[r2SCAN] (010) lanthanum monosilicide surface (Cmcm) (remark: on (010), with the saddle 0.06 eV below the gas): energy barrier for dissociating gaseous N₂ on the surface (r²SCAN) = 0.00 eV
[r2SCAN] (101̄1) Sr₂Ir₅Ga₂ surface (R3̄m) (remark: on (10−11), with the saddle 0.60 eV below the gas): energy barrier for dissociating gaseous N₂ on the surface (r²SCAN) = 0.00 eV
[r2SCAN] (111) TaWB₂ surface (Pmmn) (remark: on (111), next to Ta): energy barrier for dissociating gaseous N₂ on the surface (r²SCAN) = 0.03 eV
[r2SCAN] (110) Ru₂ZrAl surface (Fm3̄m) (remark: on (110), next to Al, Ru and Zr): energy barrier for dissociating gaseous N₂ on the surface (r²SCAN) = 0.50 eV, r2SCAN N₂* dissociation barrier = 2.03 eV, energy of the N₂ dissociation transition state with the r2SCAN functional = 0.50 eV, EFS(N₂ dissociation, adjacent fragments, r²SCAN) = -1.39 eV
[r2SCAN] (001) Zr₃Ru₁₂AlC₄ surface (P4/mmm) (remark: on the ZrRu2Al side of (001), next to Ru and Zr): energy barrier for dissociating gaseous N₂ on the surface (r²SCAN) = 0.36 eV, r2SCAN N₂* dissociation barrier = 2.03 eV, energy of the N₂ dissociation transition state with the r2SCAN functional = 0.36 eV, EFS(N₂ dissociation, adjacent fragments, r²SCAN) = -0.54 eV
[r2SCAN] (111̄) Dy₂Ru₂Sn surface (C2/c) (remark: on (11−1), with the saddle 0.71 eV below the gas): energy barrier for dissociating gaseous N₂ on the surface (r²SCAN) = 0.00 eV
[r2SCAN] TiNi12Zn3 (Im-3m), (111) surface (remark: on (111), next to Ni and Ti): energy barrier for dissociating gaseous N₂ on the surface (r²SCAN) = 0.68 eV, r2SCAN N₂* dissociation barrier = 1.53 eV, energy of the N₂ dissociation transition state with the r2SCAN functional = 0.68 eV, EFS(N₂ dissociation, adjacent fragments, r²SCAN) = -0.78 eV
[r2SCAN] (120) TiMoCo₂Si₂ surface (Pmn2₁) (remark: on (120), next to Co, Mo, Si and Ti): energy barrier for dissociating gaseous N₂ on the surface (r²SCAN) = 0.10 eV, r2SCAN N₂* dissociation barrier = 1.21 eV, energy of the N₂ dissociation transition state with the r2SCAN functional = 0.10 eV, EFS(N₂ dissociation, adjacent fragments, r²SCAN) = -1.36 eV
[r2SCAN] (101) ScCoGa surface (Pnma) (remark: on (101), with the saddle 0.71 eV below the gas): energy barrier for dissociating gaseous N₂ on the surface (r²SCAN) = 0.00 eV
[r2SCAN] (120) WMoCo₂B₂ surface (Pmn2₁) (remark: on (120), next to Co, Mo and W): energy barrier for dissociating gaseous N₂ on the surface (r²SCAN) = 0.24 eV
[r2SCAN] (111) ordered ZrGe₀.₇₅Si₀.₂₅ surface (Pmm2) (remark: on the Zr2GeSi side of (111), next to Si and Zr): energy barrier for dissociating gaseous N₂ on the surface (r²SCAN) = 0.49 eV, EFS(N₂ dissociation, adjacent fragments, r²SCAN) = -1.53 eV